DFT results

formula, space group, system, functional, remark, result, experiment
Th3P4-type zirconium(IV) nitride, -, "(001) biaxial strain, ε = +1%", HSE06, -, ρ_calc 7.061 g/cm3; average nearest-neighbor distance 2.199 Å; minimum first-shell distance around N 2.195 Å; maximum first-shell bond length around nitrogen 2.679 Å; lattice strain perpendicular to the (001) planes -0.605 %, "unstrained Zr3N4 (cubic (c-Zr3N4), I-43d): density 7.15 g/cm³"
Sc4Au3, R-3m, -, r2SCAN, -, ρ_calc 8.576 g/cm3; average nearest-neighbor distance 2.832 Å; lattice constant a 4.723 Å; length of lattice vector c 23.17 Å; mean Au-site bond distance (CN = 8) 2.901 Å, -
Ba4AsI5, C2/m, -, HSE06, -, ρ_calc 4.181 g/cm3; average nearest-neighbor distance 3.398 Å; lattice constant a 21.59 Å; length of lattice vector b 4.974 Å; length of lattice vector c 9.694 Å; angle β between the conventional lattice vectors a and c 106.2 °, -
CsGaS2, I4/mcm, -, r2SCAN, -, ρ_calc 3.928 g/cm3; average nearest-neighbor distance 2.567 Å; lattice constant a 8.307 Å; length of lattice vector c 6.538 Å; average bond length from Cs to its 10 closest atoms 3.528 Å, -
Sr2CaTe3, P-3m1, -, r2SCAN, -, ρ_calc 4.598 g/cm3; average nearest-neighbor distance 3.284 Å; lattice constant a 4.669 Å; length of lattice vector c 11.44 Å; mean Te-site bond distance (CN = 6) 3.303 Å, -
CrO, P42/mmc, -, PBEsol, not the ground state, ρ_calc 5.038 g/cm3; average nearest-neighbor distance 1.956 Å; lattice constant a 2.960 Å; length of lattice vector c 5.117 Å; mean Cr-site bond distance (CN = 4) 1.956 Å, -
BaAl4GeSi2, P4/mmm, -, PBEsol, -, ρ_calc 3.691 g/cm3; average nearest-neighbor distance 2.656 Å; lattice constant a 4.069 Å; length of lattice vector c 10.16 Å; mean Al-site bond distance (CN = 4) 2.605 Å, -
HfTa3Nb2Au2, I4mm, -, r2SCAN, -, ρ_calc 14.87 g/cm3; average nearest-neighbor distance 2.829 Å; lattice constant a 4.791 Å; length of lattice vector c 12.66 Å; average bond length from Ta to its 14 closest atoms 3.057 Å; average bond length from Hf to its 14 closest atoms 3.076 Å, -